According to DFT (r2SCAN), Mg12PtIn3 (space group P4/mmm) has a volume per atom of 21.0 Å3/atom.

According to r2SCAN+rVV10, K3SmAs2S8 (space group C2/c) has a sulfur 3p occupation number per atom of 4.7 and a centre of gravity of the occupied S 3p states with respect to the top of the valence band of -1.89 eV.

According to r2SCAN+rVV10 shifted to the HSE06 gap, CuMoTeO<sub>6</sub> (space group P-42<sub>1</sub>m) has a long-wavelength index of refraction of 2.22, a high-frequency dielectric constant ε<sub>∞</sub> of 4.94, a refractive index at 589 nm of 2.35, a Δn (long-wavelength limit) of 0.236, a birefringence at a wavelength of 589 nm of 0.324 and an Abbe number of 8.6.

According to r2SCAN+rVV10, AgP10 (space group P-1) has a pressure coefficient of the band gap dE_g/dP of -127 meV/GPa, a theoretical ∂E<sub>g</sub>/∂(ln V) of 2.27 eV, a theoretical hydrostatic deformation potential of the lowest direct gap (dE/d ln V) of 2.17 eV and a hydrostatic bulk modulus of 17.9 GPa.

According to r2SCAN+rVV10, the 189Os Mössbauer spectrum of OsCl4F2 (space group P-1) has an Os Mössbauer isomer shift with respect to the ¹⁸⁹Ir source of -0.42 mm/s.

According to DFT (r2SCAN), Sr<sub>3</sub>RuO<sub>6</sub> (space group P1) has an incompressibility of 102 GPa.

At the DFT (r2SCAN) level, Pd<sub>3</sub>(AsO<sub>4</sub>)<sub>2</sub> (space group P-1) shows a CBM effective mass of 2.00 m₀.

According to DFT (r2SCAN), RaAl<sub>2</sub>Si<sub>2</sub>O<sub>8</sub> (space group P-3) has a Si–O nearest-neighbor distance of 1.59 Å, an Al–O nearest-neighbor distance of 1.70 Å and a Ra–O nearest-neighbor distance of 2.93 Å.

At the r2SCAN+rVV10 shifted to the HSE06 gap level, LiSrPuCl<sub>6</sub> (space group P-31c) shows a direct optical absorption onset E<sub>onset</sub> at 1 μm⁻¹ of 5.91 eV, a theoretical blueshift of the absorption onset from the bandgap of 2.25 eV, a direct optical absorption onset E<sub>onset</sub> at 10 μm⁻¹ of 6.20 eV, an α<sub>direct</sub> at λ = 589 nm of 0.00 per μm and a η<sub>max</sub> of an ideal 0.5 μm thick solar cell (direct transitions only) of 0.1 %.

At the DFT (r2SCAN) level, Mo<sub>2</sub>Cr (space group P-3m1) shows an interband part of Im ε(ω) at a photon energy of 3 eV of 26 and an interband part of Im ε(ω) at a photon energy of 5 eV of 16.

At the DFT (r2SCAN) level, BaPdPtGa (space group R3m) shows a real permittivity ε′ at 633 nm of -4.5 and an imaginary part of the relative permittivity at 633 nm of 9.5.

At the DFT (r2SCAN) level, BaAgGa<sub>2</sub>Ge (space group Imm2) shows an elastic shear modulus of 30.2 GPa, an E-modulus of 77.0 GPa, a Poisson's ratio (μ) of 0.27, a mass density of 6.68 g cm⁻³, a hydrostatic bulk modulus of 56.4 GPa and a universal elastic anisotropy index of 0.19.